SrAgGe (#44) was studied in DFT-r2SCAN, where its theoretical band gap equals 0.00 eV.

Within DFT-r2SCAN, Sc2CuZn2 (C2/m) is found to have a bulk modulus of 87 GPa.

Co2FeF6 (C2/m) was studied in r2SCAN+U, where its magnetisation equals 0.22 T.

Within DFT-r2SCAN, Hf5RuZn4 (P4/mmm) is found to have a bulk modulus of 139 GPa.

Within DFT-r2SCAN, LaFeSi$_{2}$ (#166) is found to have an electrons per atom (filled shells, Si 3p) of 2.9 and a band centre from the Fermi level (filled shells, Si 3p) of -3.59 eV.

Within r2SCAN+rVV10, TlBiCdCl$_{6}$ (#163) is found to have a field gradient Vzz (Cd) of -0.153 ×10²¹ V/m², a field gradient's asymmetry (Cd) of 0.00, a field gradient Vzz (Cl) of -8.55 ×10²¹ V/m², a field gradient's asymmetry (Cl) of 0.56, a quadrupole coupling size (Cl) of 16.9 MHz and a highest NQR line (Cl) of 8.87 MHz.

C$_{8}$H$_{16}$Br$_{4}$S$_{2}$Te (#14) was studied in r2SCAN+rVV10, where its electrons per atom (filled shells, S 3p) equals 3.9, its electrons per atom (filled shells, Br 4p) equals 5.4 and its band centre from the valence band top (filled shells, Br 4p) equals -1.59 eV.

Ti$_{3}$Zn$_{2}$Al$_{2}$ (#65) was studied in DFT-r2SCAN, where its log moment slope with log volume equals 2.51 and its hydrostatic bulk modulus equals 118 GPa.

Within DFT-r2SCAN, RbNp(PO$_{4}$)$_{2}$ (#12) is found to have a site moments (Np) of 1.81 μB.

BaMnCm2S5 (I4/mcm) was studied in DFT-r2SCAN, where its electron density of states mass equals 0.91 m_e, its effective density of conduction states at 300 K equals 2.2e+19 per cm³, its distance to the next conduction band of its spin equals 0.41 eV, its hole mass equals 2.1 m_e, its hole density of states mass equals 4.3 m_e and its effective density of valence states at 300 K equals 2.2e+20 per cm³.

Within DFT-r2SCAN, Cr$_{2}$MnFe (#216) is found to have an interband ε2 (0.5 eV) of 23, an interband ε2 (0.75 eV) of 33, an interband ε2 (1 eV) of 22, an interband ε2 (1.25 eV) of 30, an interband ε2 (1.5 eV) of 19 and an interband ε2 (2 eV) of 23.

Within DFT-r2SCAN, Mg$_{2}$Ir$_{3}$Si (#65) is found to have a volume of 13.9 Å³/atom.